Calculated properties

Calculations on an orthorhombic manganese cobalt germanide Mn2Co3Ge(010) slab (Cmmm, orthorhombic) with r²SCAN yield an E_vac − EF of 4.56 eV.
Calculations on rhombohedral scandium zirconium thallium carbide Sc2Zr2Tl2C3 (R-3m, rhombohedral) (treated as non-magnetic) with r²SCAN yield a cell volume per atom of 16.9 A^3/atom.
Calculations on orthorhombic thorium iron phosphide ThFe2P2 (Pnma, orthorhombic) with r2SCAN+rVV10 yield a volumetric mass density of 9.30 g/cm³, a signed distance to the hull of all other phases (positive above) of 65 meV/atom and a crystal binding energy relative to isolated atoms of 5.51 eV atom⁻¹.
Calculations on monoclinic yttrium scandium titanium oxide Y3ScTi4O14 (C2/c, monoclinic) with r²SCAN yield a magnetic moment of 0.00 μB per atom.
With r²SCAN, we obtain for rhombohedral platinum niobium nitride Pt2Nb4N3 (R-3m, rhombohedral) a volumetric mass density of 11.74 g/cm³, a signed distance to the hull of all other phases (positive above) of 131 meV/atom, a crystal binding energy relative to isolated atoms of 6.74 eV atom⁻¹ and a DOS at EF of 0.33 per eV per atom.
Calculations on tetragonal scandium hafnium carbide ScHf3C4 (I4/m, tetragonal) with r²SCAN yield a shear elastic modulus of 159 GPa and a Young's modulus E of 385 GPa.
Calculations on cubic sodium bismuth selenide NaBiSe2 (Fd-3m, cubic) with r2SCAN+rVV10 yield a hydrogenic acceptor level depth EA − EV of 15.1 meV, an orbit radius of an acceptor-bound hole in the hydrogenic model of 10.3 Å and a static relative permittivity εr screening a point charge of 44.9.
Calculations on a cubic cobalt nickel silicide CoNi3Si8(111) slab (Pm-3m, cubic) (treated as non-magnetic) with r²SCAN yield a surface energy of 1.30 J m⁻².
Calculations on a tetragonal lanthanum copper antimonide LaCuSb2(103) slab (P4/nmm, tetragonal) with r2SCAN+rVV10 yield an E_vac − EF of 3.98 eV.
Calculations on monoclinic lanthanum nickel ruthenium silicide La4NiRu2Si (Pm, monoclinic) with r2SCAN+rVV10 yield a computed E_gap of 0.00 eV.
With HSE, we obtain for rhombohedral NbKO3 (R3m, rhombohedral) a computed E_gap of 3.67 eV.
Calculations on Nb8Ga3N4 (P-6m2) with r²SCAN yield a volumetric mass density of 7.84 g/cm³, a signed distance to the hull of all other phases (positive above) of 133 meV/atom, a crystal binding energy relative to isolated atoms of 6.07 eV atom⁻¹ and a DOS at EF of 0.30 per eV per atom.